PBEsol run on α-cristobalite SiO2(101) slab bearing 4.9 single silanols (≡Si-OH) per square nanometer of surface, band of the O-H stretch of weakly hydrogen-bonded OH bonded to Si (3 modes per cell) at the reacting site before the step O-HfBr3* + H2O → O-HfBr2(OH)* + HBr (earlier: HfBr4 binds at O-H and loses Br as HBr), 1.6 nm² cell (remark: not checked against measurements) finished: integrated IR absorption intensity per cell, polarised along the surface normal = 180 km/mol